Relaxed structures from a DFT study of F on C's site at the Si core of the basal 90° Shockley partial in SiC (P63mc)

They can include metastable forms and reference structures, such as a clean host or a free molecule. Learned potentials proposed many of the starting structures, and made any amorphous part.

The defect in the dipole's cell (C447FSi448, charge -1), relaxed in r2SCAN:
896
Lattice="19.5304 -20.1947 -1.4829 17.7455 20.1947 1.5496 0 0 12.3107" pbc="T T T"
C 7.014 -2.983 -0.081
Si 5.337 -2.255 -0.093
C 19.121 -17.963 0.003
Si 20.916 -17.341 -0.01
C 15.712 -15.397 0.017
C 20.995 -15.447 0.007
Si 17.48 -14.786 0.016
Si 22.785 -14.824 0.007
C 17.508 -12.898 0.027
C 22.82 -12.919 0.027
Si 15.738 -12.278 0.031
Si 21.046 -12.283 0.028
Si 26.392 -12.309 0.048
C 10.429 -10.426 0.029
C 15.736 -10.398 0.04
C 21.053 -10.389 0.04
Si 13.961 -9.783 0.04
Si 19.272 -9.757 0.042
Si 24.619 -9.743 0.046
C 8.647 -7.959 0.005
Si 10.419 -7.363 0.038
Si 6.936 -4.857 -0.03
Si 26.174 -2.058 0.046
C 26.399 -10.393 0.052
C 13.939 -7.903 0.051
C 19.246 -7.863 0.052
C 24.612 -7.828 0.053
C 29.969 -7.813 0.07
Si 15.693 -7.26 0.056
Si 21.018 -7.229 0.052
Si 26.396 -7.168 0.058
C 10.411 -5.512 0.06
C 15.639 -5.376 0.073
C 20.959 -5.339 0.059
C 31.799 -5.286 0.077
C 26.375 -5.248 0.061
Si 12.136 -4.822 0.079
Si 17.387 -4.727 0.069
Si 22.729 -4.691 0.056
Si 28.164 -4.546 0.088
C 12.082 -2.936 0.122
C 17.27 -2.835 0.08
C 22.604 -2.801 0.052
C 33.727 -2.797 0.052
C 28.135 -2.536 0.114
Si 15.477 -2.218 0.102
Si 20.781 -2.185 0.061
Si 31.952 -2.116 0.067
C 15.248 -0.333 0.126
C 20.548 -0.303 0.058
Si 18.755 0.323 0.077
Si 10.319 -2.41 0.152
Si 13.424 0.279 0.182
C 9.897 -0.576 0.45
C 8.311 -0.561 1.104
F 30.071 0.217 1.232
Si 7.892 -2.394 1.444
C 2.942 -0.318 1.438
Si 4.767 0.293 1.381
C 4.947 2.185 1.443
Si 6.784 2.769 1.445
Si 18.263 -17.325 1.547
C 23.665 -15.469 1.542
Si 7.767 -7.357 1.538
C 7.78 -5.5 1.523
C 4.442 -2.877 1.458
Si 2.719 -2.214 1.47
Si 26.673 0.478 1.452
Si 31.654 0.525 1.527
C 6.826 4.678 1.499
C 15.799 12.316 1.549
C 21.1 12.281 1.539
Si 17.584 12.934 1.542
Si 22.873 12.882 1.538
C 17.646 14.827 1.529
C 22.91 14.76 1.518
Si 14.091 15.501 1.542
Si 19.437 15.452 1.517
C 19.56 17.35 1.49
Si 17.817 17.998 1.504
C 18.341 -15.434 1.553
Si 14.833 -14.785 1.562
Si 20.121 -14.808 1.55
C 14.857 -12.9 1.568
C 20.157 -12.91 1.564
C 25.492 -12.943 1.58
Si 13.09 -12.282 1.568
Si 18.388 -12.278 1.569
Si 23.716 -12.292 1.571
C 13.088 -10.413 1.575
C 18.39 -10.391 1.579
C 23.725 -10.389 1.581
Si 11.312 -9.815 1.57
Si 16.613 -9.765 1.581
Si 21.941 -9.753 1.581
Si 27.29 -9.742 1.595
C 11.3 -7.951 1.577
C 16.585 -7.876 1.593
C 21.922 -7.852 1.59
C 27.291 -7.817 1.597
Si 13.051 -7.302 1.591
Si 18.348 -7.242 1.594
Si 23.7 -7.209 1.592
Si 29.073 -7.159 1.608
C 13.016 -5.427 1.613
C 18.288 -5.355 1.605
C 23.652 -5.315 1.596
C 29.072 -5.224 1.622
Si 9.542 -4.922 1.601
Si 14.748 -4.753 1.616
Si 20.047 -4.712 1.6
Si 25.431 -4.648 1.598
Si 30.888 -4.608 1.611
C 14.647 -2.86 1.641
C 19.923 -2.821 1.603
C 25.325 -2.756 1.592
C 30.926 -2.663 1.619
Si 18.118 -2.2 1.618
Si 23.464 -2.155 1.591
Si 34.671 -2.175 1.578
C 17.906 -0.315 1.624
C 23.166 -0.284 1.576
C 34.902 -0.28 1.568
Si 21.391 0.335 1.595
Si 36.704 0.34 1.551
C 10.51 2.086 1.645
C 15.932 2.204 1.627
C 21.238 2.229 1.589
C 26.44 2.349 1.552
C 31.648 2.348 1.556
Si 12.303 2.772 1.637
Si 17.697 2.838 1.606
Si 22.982 2.871 1.576
Si 33.409 2.929 1.561
Si 28.177 2.954 1.566
C 12.237 4.676 1.597
C 17.612 4.728 1.587
C 22.918 4.757 1.571
C 28.188 4.826 1.576
Si 8.631 5.291 1.562
Si 14.021 5.336 1.591
Si 19.379 5.364 1.577
Si 24.667 5.417 1.57
Si 29.947 5.431 1.574
C 8.639 7.224 1.558
C 13.991 7.244 1.574
C 19.338 7.258 1.566
C 24.643 7.292 1.568
C 29.956 7.307 1.578
Si 12.205 7.872 1.57
Si 17.559 7.881 1.568
Si 22.871 7.886 1.564
Si 28.181 7.907 1.576
C 12.205 9.786 1.559
C 17.549 9.774 1.557
C 22.857 9.761 1.556
Si 10.428 10.449 1.553
Si 15.776 10.413 1.558
Si 21.09 10.393 1.553
Si 26.398 10.37 1.564
Si 12.234 12.997 1.557
C 9.558 -3.091 1.663
Si 12.865 -2.261 1.669
Si 16.099 0.31 1.653
Si 29.015 -2.02 1.796
C 12.574 -0.377 1.75
Si 10.705 0.185 1.887
Si 7.496 0.206 2.753
C 5.626 -0.361 2.889
Si 6.936 -4.857 3.048
C 7.014 -2.983 2.997
Si 5.337 -2.255 2.984
C 25.814 -0.238 3.041
Si 2.086 0.323 2.987
C 7.69 2.106 2.973
C 2.254 2.215 3.006
Si 4.065 2.828 2.991
Si 5.936 5.336 3.04
Si 22.072 15.419 3.049
C 16.898 17.369 3.049
C 19.119 -17.966 3.081
Si 20.914 -17.343 3.068
C 15.698 -15.423 3.098
C 20.994 -15.449 3.085
Si 17.47 -14.799 3.095
Si 22.784 -14.824 3.085
C 17.504 -12.906 3.104
C 22.82 -12.92 3.106
Si 15.738 -12.279 3.107
Si 21.046 -12.284 3.106
Si 26.392 -12.311 3.126
C 10.429 -10.426 3.104
C 15.736 -10.398 3.116
C 21.052 -10.39 3.118
C 26.398 -10.395 3.13
Si 13.962 -9.784 3.116
Si 19.272 -9.758 3.12
Si 24.616 -9.749 3.124
C 8.648 -7.959 3.083
C 13.939 -7.904 3.128
C 19.246 -7.863 3.13
C 24.605 -7.839 3.131
C 29.97 -7.819 3.145
Si 10.419 -7.363 3.115
Si 15.693 -7.26 3.134
Si 21.017 -7.23 3.13
Si 26.386 -7.186 3.136
C 10.411 -5.512 3.138
C 20.959 -5.341 3.138
C 26.357 -5.282 3.141
C 31.802 -5.295 3.133
Si 17.387 -4.727 3.147
Si 22.728 -4.692 3.136
C 22.603 -2.802 3.135
C 33.724 -2.792 3.118
Si 20.782 -2.186 3.141
Si 26.176 -2.091 3.145
Si 31.944 -2.124 3.13
C 20.553 -0.305 3.14
C 32.223 -0.229 3.101
Si 24.033 0.355 3.087
Si 34.06 0.366 3.109
C 18.598 2.216 3.145
C 23.864 2.251 3.107
C 29.022 2.259 3.094
C 34.225 2.254 3.103
Si 9.547 2.694 3.138
Si 20.353 2.849 3.129
Si 25.582 2.934 3.097
Si 30.765 2.903 3.115
C 9.531 4.629 3.118
C 14.934 4.713 3.134
C 20.272 4.737 3.117
C 25.551 4.808 3.101
C 30.812 4.789 3.11
Si 11.322 5.301 3.128
Si 16.709 5.355 3.124
Si 22.032 5.375 3.11
Si 27.309 5.434 3.108
C 11.312 7.225 3.11
C 16.67 7.255 3.109
C 21.995 7.264 3.103
C 27.298 7.305 3.112
Si 9.533 7.872 3.097
Si 14.884 7.878 3.11
Si 20.221 7.881 3.103
Si 25.523 7.897 3.105
C 9.537 9.794 3.09
C 14.881 9.778 3.098
C 20.207 9.766 3.094
C 25.513 9.762 3.102
Si 13.103 10.426 3.096
Si 18.439 10.404 3.093
Si 23.74 10.377 3.094
C 13.124 12.34 3.09
C 18.458 12.301 3.081
C 23.74 12.253 3.08
Si 20.235 12.917 3.076
Si 14.918 12.954 3.086
C 20.291 14.807 3.058
C 14.973 14.852 3.077
Si 16.777 15.47 3.065
C 15.639 -5.376 3.151
Si 12.137 -4.822 3.156
Si 28.146 -4.615 3.186
C 12.082 -2.936 3.199
C 17.269 -2.835 3.159
Si 10.319 -2.41 3.23
Si 15.476 -2.219 3.18
C 15.247 -0.333 3.204
Si 18.758 0.322 3.158
C 13.242 2.172 3.187
Si 15.017 2.82 3.163
C 28.087 -2.707 3.263
Si 13.424 0.279 3.26
Si 28.691 0.353 3.359
C 9.897 -0.576 3.528
C 8.311 -0.561 4.182
C 4.441 -2.877 4.536
Si 7.891 -2.394 4.521
Si 2.718 -2.214 4.547
C 2.941 -0.318 4.515
Si 4.766 0.293 4.458
C 4.947 2.184 4.521
Si 6.784 2.769 4.522
Si 18.258 -17.329 4.624
C 23.665 -15.47 4.62
C 18.339 -15.438 4.631
Si 14.839 -14.777 4.64
Si 20.118 -14.809 4.627
C 14.862 -12.894 4.646
C 20.156 -12.911 4.642
Si 13.092 -12.279 4.644
Si 18.386 -12.281 4.645
Si 23.716 -12.293 4.65
Si 11.312 -9.814 4.646
Si 7.767 -7.357 4.615
C 7.779 -5.499 4.601
C 23.208 -0.28 4.646
C 34.896 -0.286 4.639
Si 36.698 0.337 4.624
Si 26.624 0.501 4.587
C 26.433 2.367 4.64
Si 33.37 2.884 4.649
Si 28.183 2.957 4.644
C 6.826 4.678 4.577
C 22.922 4.753 4.646
C 28.191 4.827 4.64
Si 8.631 5.291 4.64
Si 24.671 5.411 4.641
C 8.639 7.223 4.635
C 19.338 7.258 4.644
C 24.644 7.287 4.641
Si 12.205 7.871 4.647
Si 17.559 7.881 4.645
Si 22.872 7.885 4.64
Si 28.181 7.906 4.649
C 12.206 9.784 4.635
C 17.549 9.773 4.634
C 22.857 9.76 4.633
Si 10.429 10.446 4.629
Si 15.776 10.413 4.634
Si 21.09 10.393 4.63
Si 26.398 10.37 4.64
C 15.799 12.315 4.624
C 21.1 12.281 4.617
Si 17.584 12.934 4.618
Si 22.873 12.882 4.615
Si 12.235 12.991 4.623
C 17.645 14.827 4.604
C 22.91 14.76 4.595
Si 14.09 15.501 4.613
Si 19.437 15.452 4.593
C 19.56 17.35 4.567
Si 17.816 17.999 4.58
C 18.023 19.895 4.566
C 25.492 -12.943 4.658
C 13.088 -10.41 4.651
C 18.389 -10.393 4.656
C 23.725 -10.39 4.661
Si 16.613 -9.765 4.658
Si 21.941 -9.753 4.659
Si 27.29 -9.744 4.674
C 11.3 -7.95 4.654
C 16.585 -7.876 4.67
C 21.922 -7.852 4.668
C 27.293 -7.821 4.676
Si 13.051 -7.302 4.668
Si 18.348 -7.242 4.671
Si 23.7 -7.21 4.67
Si 29.08 -7.174 4.691
C 13.016 -5.427 4.691
C 18.288 -5.356 4.683
C 23.652 -5.315 4.675
C 29.094 -5.255 4.704
Si 9.542 -4.922 4.678
Si 14.748 -4.753 4.694
Si 20.047 -4.713 4.679
Si 30.924 -4.661 4.684
Si 25.431 -4.649 4.678
C 9.558 -3.091 4.741
C 14.646 -2.86 4.718
C 19.922 -2.822 4.682
C 25.32 -2.756 4.681
C 31.007 -2.765 4.683
Si 12.865 -2.261 4.747
Si 18.118 -2.201 4.696
Si 23.471 -2.155 4.673
Si 34.67 -2.18 4.653
C 17.907 -0.316 4.702
Si 16.099 0.309 4.731
Si 21.413 0.336 4.667
Si 31.423 0.385 4.69
C 10.51 2.086 4.723
C 15.933 2.203 4.704
C 21.245 2.228 4.665
C 31.602 2.271 4.657
Si 12.303 2.771 4.715
Si 17.697 2.838 4.684
Si 22.992 2.864 4.652
C 12.237 4.675 4.675
C 17.612 4.728 4.664
Si 14.021 5.335 4.669
Si 19.379 5.364 4.655
Si 29.951 5.431 4.65
C 13.992 7.244 4.651
C 29.956 7.307 4.654
Si 29.204 -2.081 4.752
C 12.574 -0.377 4.828
C 29.687 -0.242 4.798
Si 10.705 0.185 4.964
Si 7.496 0.206 5.831
C 5.626 -0.361 5.966
Si 20.914 -17.343 6.145
Si 6.936 -4.857 6.125
C 7.013 -2.983 6.074
Si 5.337 -2.255 6.062
Si 2.083 0.322 6.064
C 7.69 2.105 6.05
C 2.253 2.214 6.083
Si 4.065 2.828 6.069
Si 5.936 5.335 6.118
C 14.973 14.849 6.15
C 20.29 14.807 6.135
Si 22.072 15.419 6.127
Si 16.777 15.469 6.141
C 16.898 17.367 6.123
C 19.12 -17.967 6.158
C 15.702 -15.42 6.176
C 20.993 -15.449 6.162
Si 17.471 -14.798 6.173
Si 22.784 -14.824 6.163
C 17.505 -12.905 6.183
C 22.819 -12.92 6.184
Si 15.74 -12.275 6.185
Si 21.045 -12.284 6.184
Si 26.392 -12.31 6.204
C 10.428 -10.422 6.181
C 15.737 -10.396 6.194
C 21.052 -10.39 6.196
C 26.399 -10.395 6.209
Si 13.962 -9.782 6.193
Si 19.272 -9.758 6.197
Si 24.619 -9.745 6.202
C 8.647 -7.957 6.16
C 13.938 -7.903 6.206
C 19.246 -7.863 6.208
C 24.612 -7.83 6.208
C 29.974 -7.827 6.229
Si 10.419 -7.363 6.193
Si 15.693 -7.26 6.211
Si 21.018 -7.229 6.208
Si 26.396 -7.173 6.213
C 10.411 -5.512 6.215
C 15.639 -5.376 6.228
C 20.959 -5.34 6.216
C 26.378 -5.257 6.217
C 31.815 -5.317 6.222
Si 12.136 -4.822 6.234
Si 17.387 -4.727 6.225
Si 22.729 -4.69 6.213
Si 28.177 -4.573 6.239
C 17.269 -2.835 6.236
C 22.605 -2.8 6.212
C 33.748 -2.811 6.2
Si 20.784 -2.186 6.218
Si 26.207 -2.068 6.211
Si 31.979 -2.145 6.215
C 20.564 -0.304 6.212
C 32.291 -0.263 6.2
C 25.825 -0.232 6.168
Si 18.763 0.322 6.232
Si 24.046 0.354 6.187
Si 34.063 0.352 6.188
C 18.599 2.216 6.221
C 34.224 2.243 6.183
C 23.866 2.251 6.19
C 29.031 2.389 6.198
Si 9.547 2.694 6.215
Si 15.017 2.82 6.241
Si 20.355 2.848 6.204
Si 25.581 2.942 6.183
Si 30.776 2.939 6.196
C 9.531 4.629 6.195
C 14.934 4.713 6.211
C 20.273 4.737 6.193
C 25.55 4.815 6.18
C 30.824 4.816 6.19
Si 11.323 5.301 6.206
Si 16.709 5.355 6.201
Si 22.033 5.375 6.185
Si 27.308 5.441 6.179
C 11.312 7.225 6.188
C 16.67 7.255 6.187
C 21.995 7.263 6.179
C 27.298 7.311 6.184
Si 9.533 7.871 6.175
Si 14.885 7.877 6.187
Si 20.221 7.881 6.18
Si 25.523 7.899 6.179
C 9.538 9.792 6.168
C 14.881 9.778 6.175
C 20.207 9.766 6.171
C 25.512 9.764 6.178
Si 13.103 10.425 6.172
Si 18.438 10.404 6.17
Si 23.739 10.378 6.171
C 13.123 12.339 6.164
C 18.457 12.301 6.158
C 23.739 12.254 6.158
Si 20.235 12.917 6.153
Si 14.917 12.952 6.16
C 12.081 -2.936 6.277
C 28.17 -2.609 6.268
Si 10.319 -2.41 6.308
Si 15.476 -2.219 6.257
C 15.247 -0.333 6.281
Si 13.424 0.279 6.338
Si 28.843 0.521 6.317
C 13.242 2.172 6.264
C 9.897 -0.576 6.605
C 8.31 -0.561 7.259
Si 4.767 0.293 7.535
C 4.441 -2.877 7.613
Si 7.891 -2.394 7.599
Si 2.718 -2.214 7.625
C 2.942 -0.318 7.591
C 4.947 2.184 7.598
Si 6.784 2.769 7.6
C 19.559 17.35 7.644
C 18.019 19.893 7.641
Si 18.262 -17.328 7.7
C 23.666 -15.469 7.697
C 18.34 -15.437 7.709
Si 14.839 -14.773 7.714
Si 20.12 -14.809 7.705
C 14.862 -12.89 7.723
C 20.157 -12.91 7.72
C 25.492 -12.943 7.736
Si 13.093 -12.274 7.722
Si 18.387 -12.28 7.723
Si 23.716 -12.291 7.727
C 13.088 -10.407 7.73
C 18.389 -10.392 7.734
C 23.726 -10.387 7.738
Si 11.311 -9.814 7.725
Si 16.613 -9.764 7.736
Si 21.942 -9.751 7.736
C 11.3 -7.95 7.732
C 16.585 -7.875 7.748
C 21.925 -7.849 7.745
Si 7.766 -7.357 7.693
Si 13.051 -7.302 7.747
Si 18.348 -7.241 7.749
Si 23.704 -7.205 7.747
C 7.779 -5.499 7.678
C 25.341 -2.747 7.75
Si 23.48 -2.152 7.746
Si 34.679 -2.181 7.733
C 23.199 -0.28 7.729
C 34.909 -0.289 7.722
Si 21.41 0.336 7.746
Si 36.702 0.336 7.704
Si 31.465 0.384 7.746
Si 26.712 0.513 7.708
C 21.241 2.229 7.742
C 31.611 2.279 7.731
C 26.44 2.38 7.72
Si 22.986 2.868 7.727
Si 33.375 2.886 7.724
Si 28.172 3.015 7.723
C 6.826 4.678 7.654
C 17.612 4.728 7.741
C 22.92 4.757 7.723
C 28.185 4.87 7.723
Si 8.631 5.291 7.717
Si 14.021 5.335 7.747
Si 19.38 5.364 7.731
Si 24.666 5.422 7.715
Si 29.952 5.447 7.726
C 8.639 7.223 7.713
C 13.992 7.243 7.729
C 19.338 7.258 7.721
C 24.643 7.296 7.717
C 29.957 7.319 7.732
Si 12.206 7.87 7.725
Si 17.559 7.881 7.723
Si 22.87 7.888 7.717
Si 28.18 7.912 7.725
C 12.208 9.783 7.714
C 17.55 9.773 7.712
C 22.856 9.762 7.711
Si 10.43 10.442 7.71
Si 15.776 10.412 7.712
Si 21.089 10.394 7.708
Si 26.397 10.372 7.718
C 15.798 12.315 7.701
C 21.099 12.282 7.694
Si 17.583 12.934 7.695
Si 22.872 12.883 7.693
Si 12.241 12.979 7.707
C 17.644 14.827 7.681
C 22.909 14.761 7.673
Si 14.101 15.489 7.693
Si 19.436 15.452 7.671
Si 17.815 17.997 7.657
Si 27.291 -9.741 7.751
C 27.295 -7.815 7.753
Si 29.079 -7.162 7.765
C 13.015 -5.427 7.769
C 18.288 -5.355 7.76
C 23.659 -5.31 7.751
C 29.094 -5.233 7.773
Si 9.542 -4.922 7.756
Si 14.748 -4.753 7.772
Si 20.047 -4.712 7.756
Si 30.927 -4.653 7.762
Si 25.44 -4.638 7.754
C 9.557 -3.091 7.819
C 14.646 -2.86 7.796
C 19.922 -2.821 7.758
C 31.016 -2.761 7.759
Si 12.865 -2.261 7.824
Si 18.118 -2.201 7.772
Si 29.226 -2.031 7.788
C 17.908 -0.316 7.776
C 29.734 -0.2 7.787
Si 16.1 0.31 7.807
C 10.51 2.086 7.8
C 15.933 2.204 7.781
Si 12.303 2.772 7.793
Si 17.698 2.838 7.76
C 12.237 4.675 7.753
C 12.573 -0.377 7.905
Si 10.705 0.185 8.042
Si 7.496 0.206 8.908
C 5.625 -0.361 9.044
Si 5.336 -2.255 9.139
Si 2.088 0.322 9.141
C 7.69 2.106 9.128
Si 4.066 2.828 9.146
C 19.126 -17.965 9.234
Si 20.918 -17.341 9.222
C 20.996 -15.447 9.239
Si 17.472 -14.796 9.249
Si 22.785 -14.823 9.24
C 8.646 -7.957 9.238
Si 6.936 -4.857 9.203
C 7.013 -2.983 9.152
C 25.799 -0.222 9.243
Si 28.824 0.538 9.235
C 2.256 2.215 9.16
Si 25.562 2.963 9.245
Si 5.937 5.336 9.195
C 9.537 9.793 9.248
C 20.207 9.767 9.249
Si 18.438 10.404 9.248
Si 23.737 10.38 9.249
C 13.126 12.334 9.248
C 18.456 12.301 9.236
C 23.738 12.255 9.236
Si 14.919 12.95 9.242
Si 20.234 12.917 9.231
C 14.977 14.844 9.233
C 20.29 14.807 9.213
Si 22.072 15.419 9.204
Si 16.78 15.468 9.221
C 16.905 17.364 9.204
C 15.701 -15.417 9.252
C 17.505 -12.903 9.26
C 22.82 -12.918 9.261
Si 15.739 -12.274 9.262
Si 21.047 -12.282 9.261
Si 26.392 -12.309 9.282
C 10.427 -10.422 9.262
C 15.737 -10.395 9.273
C 21.053 -10.388 9.273
C 26.4 -10.392 9.286
Si 13.961 -9.782 9.273
Si 19.272 -9.757 9.274
Si 24.62 -9.742 9.279
C 13.938 -7.903 9.284
C 19.247 -7.862 9.285
C 24.614 -7.827 9.286
C 29.971 -7.815 9.306
Si 10.418 -7.363 9.271
Si 15.693 -7.26 9.289
Si 21.019 -7.228 9.285
Si 26.398 -7.167 9.291
C 10.411 -5.512 9.293
C 15.639 -5.376 9.306
C 20.961 -5.339 9.292
C 26.381 -5.25 9.294
C 31.812 -5.308 9.304
Si 12.136 -4.822 9.312
Si 17.387 -4.727 9.302
Si 22.731 -4.689 9.289
Si 28.177 -4.553 9.309
C 17.269 -2.835 9.313
C 22.606 -2.799 9.284
C 33.747 -2.807 9.28
C 28.171 -2.585 9.325
Si 15.476 -2.218 9.334
Si 20.783 -2.185 9.293
Si 26.206 -2.056 9.287
Si 31.978 -2.137 9.291
C 20.555 -0.303 9.287
C 32.289 -0.257 9.285
Si 18.759 0.323 9.308
Si 24.025 0.361 9.267
Si 34.067 0.353 9.264
C 13.242 2.172 9.342
C 18.598 2.216 9.299
C 34.228 2.245 9.259
C 23.855 2.257 9.266
C 29.02 2.41 9.262
Si 9.547 2.695 9.293
Si 15.017 2.82 9.318
Si 20.353 2.849 9.282
Si 30.772 2.945 9.262
C 9.531 4.629 9.273
C 14.934 4.713 9.289
C 20.273 4.738 9.271
C 25.543 4.832 9.252
C 30.822 4.823 9.264
Si 11.323 5.301 9.284
Si 16.71 5.355 9.279
Si 22.033 5.376 9.263
Si 27.297 5.468 9.255
C 11.312 7.225 9.266
C 16.671 7.255 9.264
C 21.996 7.265 9.257
C 27.294 7.329 9.263
Si 9.533 7.871 9.254
Si 14.885 7.877 9.265
Si 20.221 7.881 9.258
Si 25.518 7.905 9.258
C 14.882 9.777 9.254
C 25.509 9.769 9.256
Si 13.105 10.423 9.253
C 12.081 -2.936 9.355
Si 10.319 -2.41 9.385
C 15.247 -0.333 9.358
Si 13.424 0.279 9.415
C 9.897 -0.576 9.683
C 8.31 -0.561 10.337
Si 4.767 0.293 10.614
C 4.442 -2.877 10.692
Si 7.891 -2.394 10.677
Si 2.719 -2.214 10.703
C 2.942 -0.318 10.671
C 4.947 2.185 10.676
Si 6.784 2.769 10.678
C 6.826 4.678 10.732
Si 19.437 15.451 10.75
C 19.561 17.349 10.724
Si 17.818 17.997 10.737
C 18.03 19.893 10.718
Si 18.27 -17.323 10.774
C 23.666 -15.469 10.775
C 18.344 -15.432 10.786
Si 14.838 -14.771 10.79
Si 20.122 -14.806 10.782
C 14.86 -12.89 10.799
C 20.158 -12.909 10.797
C 25.492 -12.942 10.813
Si 13.091 -12.278 10.802
Si 18.389 -12.277 10.8
Si 23.716 -12.291 10.804
C 13.087 -10.41 10.809
C 18.39 -10.39 10.811
C 23.726 -10.386 10.815
Si 11.311 -9.814 10.803
Si 16.613 -9.765 10.814
Si 21.942 -9.751 10.814
Si 27.291 -9.738 10.828
C 11.3 -7.95 10.811
C 16.585 -7.875 10.826
C 21.924 -7.849 10.823
C 27.294 -7.81 10.831
Si 7.767 -7.357 10.771
Si 13.051 -7.302 10.825
Si 18.348 -7.241 10.826
Si 23.703 -7.205 10.824
Si 29.075 -7.151 10.844
C 7.779 -5.499 10.756
C 13.015 -5.427 10.846
C 18.288 -5.355 10.838
C 23.657 -5.311 10.828
Si 9.542 -4.922 10.834
Si 14.748 -4.753 10.849
Si 20.047 -4.712 10.833
Si 25.436 -4.638 10.828
Si 30.92 -4.636 10.841
C 19.923 -2.82 10.835
C 25.33 -2.749 10.819
C 31.001 -2.736 10.841
Si 18.118 -2.2 10.85
Si 34.675 -2.18 10.813
Si 23.469 -2.15 10.821
C 23.172 -0.279 10.806
C 34.926 -0.288 10.791
C 29.664 -0.179 10.814
Si 21.394 0.336 10.823
Si 36.714 0.337 10.778
Si 31.435 0.401 10.803
Si 26.566 0.545 10.781
C 21.238 2.23 10.821
C 31.608 2.285 10.797
C 26.406 2.418 10.786
Si 17.697 2.838 10.838
Si 22.983 2.871 10.807
Si 33.378 2.89 10.795
Si 28.15 3.043 10.772
C 12.237 4.676 10.83
C 17.612 4.728 10.819
C 22.92 4.758 10.803
C 28.176 4.886 10.793
Si 8.631 5.291 10.795
Si 14.021 5.335 10.824
Si 19.38 5.364 10.81
Si 24.668 5.42 10.799
Si 29.948 5.453 10.8
C 8.639 7.223 10.791
C 13.992 7.244 10.807
C 19.339 7.258 10.799
C 24.644 7.294 10.799
C 29.957 7.322 10.809
Si 12.205 7.872 10.804
Si 17.559 7.881 10.801
Si 22.871 7.887 10.796
Si 28.178 7.911 10.808
C 12.206 9.786 10.793
C 17.55 9.773 10.79
C 22.856 9.762 10.789
Si 10.429 10.448 10.788
Si 15.776 10.412 10.791
Si 21.089 10.394 10.786
Si 26.396 10.372 10.796
C 15.798 12.315 10.782
C 21.099 12.282 10.772
Si 17.584 12.934 10.775
Si 22.872 12.883 10.771
Si 12.24 12.986 10.787
C 17.645 14.826 10.762
C 22.909 14.761 10.751
Si 14.1 15.492 10.773
C 29.086 -5.211 10.854
C 9.558 -3.091 10.896
C 14.647 -2.86 10.874
Si 12.865 -2.261 10.902
Si 29.203 -2.016 10.864
C 17.906 -0.315 10.854
Si 16.099 0.31 10.885
C 10.51 2.086 10.878
C 15.932 2.204 10.859
Si 12.304 2.772 10.87
C 12.574 -0.377 10.983
Si 10.705 0.185 11.12
Si 7.496 0.206 11.986
C 5.626 -0.36 12.122
Si 28.562 0.636 12.06
Si 2.087 0.323 12.221
C 7.69 2.106 12.206
C 2.255 2.215 12.239
Si 4.066 2.829 12.224
C 25.737 -0.226 12.309
C 32.318 -0.236 12.326
Si 23.992 0.364 12.346
Si 34.099 0.361 12.319
C 23.851 2.259 12.348
C 34.238 2.254 12.332
C 29.005 2.419 12.3
Si 25.565 2.955 12.337
Si 30.768 2.952 12.316
C 20.273 4.738 12.349
C 25.545 4.823 12.343
C 30.817 4.821 12.338
Si 5.937 5.336 12.273
Si 22.032 5.376 12.342
Si 27.305 5.445 12.348
C 11.312 7.226 12.344
C 16.67 7.255 12.342
C 21.995 7.265 12.336
C 27.297 7.313 12.349
Si 9.532 7.873 12.331
Si 14.885 7.878 12.343
Si 20.221 7.881 12.336
Si 25.522 7.9 12.34
C 9.537 9.795 12.324
C 14.88 9.779 12.332
C 20.207 9.766 12.327
C 25.512 9.764 12.335
Si 13.103 10.428 12.332
Si 18.438 10.404 12.327
Si 23.739 10.378 12.327
C 13.123 12.342 12.329
C 18.457 12.301 12.315
C 23.739 12.254 12.313
Si 20.235 12.917 12.309
Si 14.918 12.953 12.321
C 14.974 14.849 12.315
C 20.291 14.806 12.291
Si 22.072 15.419 12.283
Si 16.779 15.468 12.3
C 16.902 17.365 12.285
C 13.242 2.172 12.42
C 18.596 2.216 12.377
Si 9.547 2.695 12.371
Si 15.017 2.82 12.396
Si 20.352 2.85 12.361
C 9.531 4.629 12.351
C 14.934 4.713 12.367
Si 11.322 5.301 12.361
Si 16.709 5.355 12.357
C 18.025 19.895 13.801
